{"compound": "cleavage reaction N₂H₄(a) → 2 NH₂(a) on the CO-covered Ir(111) facet (7.8 CO per square nanometre)", "system": "cell cross-section 1.03 nm^2", "method": "harmonic transition-state theory on rev-vdW-DF2", "remark": "this method missed its lab check on clean surfaces' barriers; the layer rearranges into a higher form than its reference, and a lower one may exist; the saddle is mainly another motion than the bond's breaking", "log10(k1/s⁻¹), forward step, T = 200 °C": 7.6, "log10(k1/s⁻¹), forward step, T = 300 °C": 8.8, "log10(k1/s⁻¹), forward step, T = 400 °C": 9.6, "log10 of the reverse rate constant in s⁻¹ at 300 °C, per site at unit coverages": 1.8}
{"compound": "reaction Ru(acac)2(CO)2* + O* → Ru(CH3C(O)CHC(CH2)O)(acac)(CO)2* + OH* on Ru(10-15) precovered with 5.9 O per nm²", "system": "1.69 nm² cell, acac: acetylacetonate", "method": "harmonic transition-state theory on rev-vdW-DF2", "remark": "this method missed its lab check on clean surfaces' barriers; the layer rearranges into a higher form than its reference, and a lower one may exist; the search may have missed a lower arrangement of the layer; may be too fast, as any rise to the separated fragments isn't counted", "log10 of the forward rate coefficient in s⁻¹ per surface site at 200 °C, for unit coverages of the reactants": -1.9, "log10 of the forward rate coefficient in s⁻¹ per surface site at 300 °C, for unit coverages of the reactants": 0.7, "log10 of the forward rate coefficient in s⁻¹ per surface site at 400 °C, for unit coverages of the reactants": 2.5}
{"compound": "reaction Ta(NH2)Cp(CO)2* → TaCp(NH)(CO)2* + H* on N-terminated ε-TaN(10-11)", "method": "harmonic transition-state theory on r2SCAN+rVV10//rev-vdW-DF2", "remark": "the same calculation in rev-vdW-DF2 missed its lab check on barriers", "log10(k1/s⁻¹), forward step, T = 200 °C": 10.3, "log10(k1/s⁻¹), forward step, T = 300 °C": 10.6, "log10(k1/s⁻¹), forward step, T = 400 °C": 10.9, "log10 of the reverse rate constant in s⁻¹ at 300 °C, per site at unit coverages": -0.6}
{"compound": "surface reaction Si₃H₈_ad → SiH₃SiHSiH₃_ad + H_ad on Si-terminated MoSi₂(112) (tetragonal phase) in the presence of 6.5 coadsorbed Br per nm²", "system": "cell cross-section 1.24 nm^2", "method": "harmonic transition-state theory on r2SCAN+rVV10//rev-vdW-DF2", "remark": "the same calculation in rev-vdW-DF2 missed its lab check on clean surfaces' barriers; the surface itself rearranges; the layer has a lower arrangement that the search missed; the layer rearranges into a higher form than its reference, and a lower one may exist", "log10(k1/s⁻¹), forward step, T = 200 °C": -0.7, "log10(k1/s⁻¹), forward step, T = 300 °C": 1.4, "log10(k1/s⁻¹), forward step, T = 400 °C": 2.9}
{"compound": "dissociation of adsorbed H₂O into adsorbed OH and H on the Rh(111) surface precovered with 1.9 MeCp ligands per nm²", "system": "cell cross-section 1.57 nm^2", "method": "harmonic transition-state theory on rev-vdW-DF2", "remark": "this method missed its lab check on clean surfaces' barriers", "log10(k1/s⁻¹), forward step, T = 200 °C": 5.4, "log10(k1/s⁻¹), forward step, T = 300 °C": 6.5, "log10(k1/s⁻¹), forward step, T = 400 °C": 7.2, "log10 of the reverse rate constant in s⁻¹ at 300 °C, per site at unit coverages": 6.8, "log10 of the probability of reaction per impinging gas molecule at 300 °C, provided the layer does not block it": -4.2}
{"compound": "surface reaction Ni(CH₂CHCH₂)₂(ads) → Ni(CH₂CHCH₂)(CH₂CHCH)(ads) + H(ads) on NiAl(110) (Al/Ni termination, Al precoverage 12.8 nm⁻²)", "system": "cell cross-section 0.94 nm^2", "method": "harmonic transition-state theory on rev-vdW-DF2", "remark": "this method missed its lab check on clean surfaces' barriers; the surface itself rearranges; may be too fast, as any rise to the separated fragments isn't counted", "log10(k1/s⁻¹), forward step, T = 200 °C": 4.5, "log10(k1/s⁻¹), forward step, T = 300 °C": 5.9, "log10(k1/s⁻¹), forward step, T = 400 °C": 7.0, "log10 of the reactive sticking probability at 300 °C": 0.0}
{"compound": "the reaction Hf(MeCp)2(CH3)* → Hf(MeCp)(CH3)* + (MeCp)* on Hf/N-terminated HfN(100)", "method": "harmonic transition-state theory on optB88-vdW//rev-vdW-DF2", "remark": "the same calculation in rev-vdW-DF2 missed its lab check on barriers; DFT didn't follow the whole path", "log10(k1/s⁻¹), forward step, T = 200 °C": 6.0, "log10(k1/s⁻¹), forward step, T = 300 °C": 7.4, "log10(k1/s⁻¹), forward step, T = 400 °C": 8.3, "log10 of the reverse rate constant in s⁻¹ at 300 °C, per site at unit coverages": -1.6}
{"compound": "AlCl₂* + CuCl* → AlCl₃* + Cu* reaction on the θ phase of CuAl₂, (101) surface, Al/Cu-terminated", "method": "harmonic transition-state theory on optB88-vdW//rev-vdW-DF2", "remark": "the same calculation in rev-vdW-DF2 missed its lab check on barriers; only an estimate, as no saddle converged", "log10 of the forward rate coefficient in s⁻¹ per surface site at 200 °C, for unit coverages of the reactants": 8.0, "log10 of the forward rate coefficient in s⁻¹ per surface site at 300 °C, for unit coverages of the reactants": 8.8, "log10 of the forward rate coefficient in s⁻¹ per surface site at 400 °C, for unit coverages of the reactants": 9.4, "log10 of the reverse rate constant in s⁻¹ at 300 °C, per site at unit coverages": 7.0}
{"compound": "Ni(CH₂CHCH₂)₂(ads) → Ni(CH₂CHCH₂)(CH₂CHCH)(ads) + H(ads) on NiSi₂(111) (Si termination, Cl precoverage 7.8 nm⁻²)", "system": "cell cross-section 1.15 nm^2", "method": "harmonic transition-state theory on RPBE//rev-vdW-DF2", "remark": "it may split as it lands; the surface itself rearranges; the layer rearranges into a higher form than its reference, and a lower one may exist; may be too fast, as any rise to the separated fragments isn't counted", "log10(k1/s⁻¹), forward step, T = 200 °C": -21.5, "log10(k1/s⁻¹), forward step, T = 300 °C": -15.6, "log10(k1/s⁻¹), forward step, T = 400 °C": -11.5}
{"compound": "reaction CoCp(CO)2* → Co(cyclo[CCHCHCHCH])(CO)2* + H* on Co/Si-terminated CoSi(100) precovered with 15.4 H per nm²", "system": "cell cross-section 1.56 nm^2", "method": "harmonic transition-state theory on RPBE//rev-vdW-DF2", "remark": "the barrier may be too high, as the path starts above the reactants' lowest state; may be too fast, as any rise to the separated fragments isn't counted; the reactant is unbound in this method, so this means little", "log10(k1/s⁻¹), forward step, T = 200 °C": 4.8, "log10(k1/s⁻¹), forward step, T = 300 °C": 6.1, "log10(k1/s⁻¹), forward step, T = 400 °C": 7.1}
{"compound": "the reaction AlH(N(CH3)2)* → Al(N(CH3)2)* + H* on Al-terminated D023-ZrAl3(110)", "method": "harmonic transition-state theory on optB88-vdW//rev-vdW-DF2", "remark": "the same calculation in rev-vdW-DF2 missed its lab check on barriers", "log10(k1/s⁻¹), forward step, T = 200 °C": 6.2, "log10(k1/s⁻¹), forward step, T = 300 °C": 7.4, "log10(k1/s⁻¹), forward step, T = 400 °C": 8.3, "log10 of the reverse rate constant in s⁻¹ at 300 °C, per site at unit coverages": 10.8}
{"compound": "reaction RuCp2* → Ru(Cp)* + (Cp)* on Al-terminated RuAl(100) precovered with 16.1 H per nm²", "system": "cell cross-section 1.61 nm^2", "method": "harmonic transition-state theory on optB88-vdW//rev-vdW-DF2", "remark": "the same calculation in rev-vdW-DF2 missed its lab check on clean surfaces' barriers; the saddle is mainly another motion than the bond's breaking; may be too fast, as any rise to the separated fragments isn't counted", "log10(k1/s⁻¹), forward step, T = 200 °C": -0.6, "log10(k1/s⁻¹), forward step, T = 300 °C": 1.6, "log10(k1/s⁻¹), forward step, T = 400 °C": 3.2}
{"compound": "reaction Cu(hfac)(cod)* + O* → Cu(cod)* + CF3C(O)2CHC(CF3)O* on Cu(111)", "system": "cod: 1,5-cyclooctadiene, hfac: hexafluoroacetylacetonate", "method": "harmonic transition-state theory on rev-vdW-DF2", "remark": "this method missed its lab check on barriers; the saddle is only one stage's, and another may be higher; a lower minimum lies just before the saddle; DFT didn't follow the whole path", "log10 of the forward rate coefficient in s⁻¹ per surface site at 200 °C, for unit coverages of the reactants": 13.0, "log10 of the forward rate coefficient in s⁻¹ per surface site at 300 °C, for unit coverages of the reactants": 13.1, "log10 of the forward rate coefficient in s⁻¹ per surface site at 400 °C, for unit coverages of the reactants": 13.1}
{"compound": "decomposition of surface-bound BHI₂ to surface-bound BHI and iodine adatom on Mo(110)", "method": "harmonic transition-state theory on RPBE//rev-vdW-DF2", "remark": "no saddle, as the path falls straight to the products; further bonds break past the saddle", "log10(k1/s⁻¹), forward step, T = 200 °C": 11.5, "log10(k1/s⁻¹), forward step, T = 300 °C": 11.6, "log10(k1/s⁻¹), forward step, T = 400 °C": 11.8, "log10 of the reverse rate constant in s⁻¹ at 300 °C, per site at unit coverages": -16.2, "log10 of the reactive sticking probability at 300 °C": -2.7}
{"compound": "reaction SiH3N(CH3)2* → N(CH3)2* + SiH3* on Si-terminated CoSi2(111) precovered with 3.4 acac per nm²", "system": "1.49 nm² cell, acac: acetylacetonate", "method": "harmonic transition-state theory on r2SCAN+rVV10//rev-vdW-DF2", "remark": "the same calculation in rev-vdW-DF2 missed its lab check on clean surfaces' barriers; the surface itself rearranges; the layer rearranges into a lower form than its reference; an adsorbed state may be short-lived; it may split as it lands; the layer has a lower arrangement that the search missed; counts from the reactant's rearranged layer; the top may be too high, as its layer is in a higher form than the reactant's; may be too fast, as any rise to the separated fragments isn't counted", "log10(k1/s⁻¹), forward step, T = 200 °C": -8.0, "log10(k1/s⁻¹), forward step, T = 300 °C": -5.1, "log10(k1/s⁻¹), forward step, T = 400 °C": -3.0}
{"compound": "decomposition of surface-bound CHNCH to surface-bound CHNC and hydrogen adatom on Pt(111)", "method": "harmonic transition-state theory on r2SCAN+rVV10//rev-vdW-DF2", "remark": "the same calculation in rev-vdW-DF2 missed its lab check on barriers", "log10(k1/s⁻¹), forward step, T = 200 °C": 5.7, "log10(k1/s⁻¹), forward step, T = 300 °C": 7.1, "log10(k1/s⁻¹), forward step, T = 400 °C": 8.0, "log10 of the reverse rate constant in s⁻¹ at 300 °C, per site at unit coverages": 6.4}
{"compound": "the reaction CH3C(O)CHC(CH2)O* → CH3CCHC(CH2)O* + O* on Ni/Si-terminated NiSi(010) (axes b < a < c)", "method": "harmonic transition-state theory on r2SCAN+rVV10//rev-vdW-DF2", "remark": "the same calculation in rev-vdW-DF2 missed its lab check on barriers", "log10(k1/s⁻¹), forward step, T = 200 °C": -2.2, "log10(k1/s⁻¹), forward step, T = 300 °C": 0.5, "log10(k1/s⁻¹), forward step, T = 400 °C": 2.3, "log10 of the reverse rate constant in s⁻¹ at 300 °C, per site at unit coverages": -7.1}
{"compound": "SiH₃CH₃(ads) → SiH₂CH₃(ads) + H(ads) on NbSi₂(101̄2) (Si termination, F precoverage 16.3 nm⁻²)", "system": "cell cross-section 1.53 nm^2", "method": "harmonic transition-state theory on r2SCAN+rVV10//rev-vdW-DF2", "remark": "the same calculation in rev-vdW-DF2 missed its lab check on clean surfaces' barriers; the surface itself rearranges; it may split as it lands; the layer has a lower arrangement that the search missed; the layer rearranges into a higher form than its reference, and a lower one may exist; may include a further rebuilding of the surface", "log10(k1/s⁻¹), forward step, T = 200 °C": -5.1, "log10(k1/s⁻¹), forward step, T = 300 °C": -2.2, "log10(k1/s⁻¹), forward step, T = 400 °C": -0.2}
{"compound": "the reaction Al(CH3CH(CH2)CH3)3Cl* + Co(tmeda)Cl* → Co(CH3CH(CH2)CH3)(tmeda)Cl* + Al(CH3CH(CH2)CH3)2Cl* on Al/Co-terminated CoAl(110)", "system": "tmeda: tetramethylethylenediamine", "method": "harmonic transition-state theory on optB88-vdW//rev-vdW-DF2", "remark": "the same calculation in rev-vdW-DF2 missed its lab check on barriers; only an estimate, as no saddle converged", "log10 of the forward rate coefficient in s⁻¹ per surface site at 200 °C, for unit coverages of the reactants": -9.3, "log10 of the forward rate coefficient in s⁻¹ per surface site at 300 °C, for unit coverages of the reactants": -5.5, "log10 of the forward rate coefficient in s⁻¹ per surface site at 400 °C, for unit coverages of the reactants": -2.9}
{"compound": "elementary step *CHOH → *HCO + *H on the Si/Ti-terminated (131) facet of TiSi₂ (C54 structure, a < b < c)", "method": "harmonic transition-state theory on optB88-vdW//rev-vdW-DF2", "remark": "the same calculation in rev-vdW-DF2 missed its lab check on barriers", "log10(k1/s⁻¹), forward step, T = 200 °C": 8.2, "log10(k1/s⁻¹), forward step, T = 300 °C": 9.0, "log10(k1/s⁻¹), forward step, T = 400 °C": 9.6, "log10 of the reverse rate constant in s⁻¹ at 300 °C, per site at unit coverages": 1.1}